Computed values

According to HISS, rhombohedral CsClF6 (R-3m) (remark: doubtful) has a mean electron mass of 2.08 m_e.
According to r2SCAN+D4, monoclinic BiCaS2Cl (C2/m) has a mean electron mass of 0.41 m_e.
At the rSCAN level, tetragonal ZnCdGeSe4 (I-4) shows a mean electron mass of 0.16 m_e.
At the DFT-PBEsol level, monoclinic Ba3SiSe3SO (Cm) (remark: doubtful) shows a mean electron mass of 0.80 m_e.
At the WC level, trigonal Ta2K2SeS3 (P3m1) shows a mean electron mass of 0.74 m_e.
At the DFT (r2SCAN) level, rhombohedral Zn3HgCd3Te7 (R3m) shows a mean electron mass of 0.08 m_e.
At the HLE17 level, trigonal Al3InSbAs3 (P3m1) shows a mean electron mass of 0.09 m_e.
According to DFT-PBEsol, trigonal AgCsSiF6 (P312) has a mean electron mass of 0.67 m_e.
At the DFT-PBEsol level, tetragonal KRbCs2H4 (P4/mmm) shows a mean electron mass of 0.51 m_e.
At the DFT (r2SCAN) level, Ag2ZnSiSe2S2 (C2) shows a mean electron mass of 0.18 m_e.
According to DFT-PBEsol, CsLuSeTe (R3m) has a mean electron mass of 0.41 m_e.
According to DFT (r2SCAN), triclinic CdCu2SiS2TeSe (P1) has a mean electron mass of 0.16 m_e.
According to DFT (r2SCAN), CuBi3O6 (P2/m) (remark: doubtful: two programs disagree under PBEsol) has a mean electron mass of 4.55 m_e.
According to r2SCAN+rVV10, cubic TlKGeCl6 (F-43m) has a mean electron mass of 0.45 m_e.
According to DFT (r2SCAN), In2GaAlSb2AsP (Cm) has a mean electron mass of 0.06 m_e.
According to r2SCAN+rVV10, orthorhombic Zn2CdTe3 (Cmc21) has a mean electron mass of 0.11 m_e.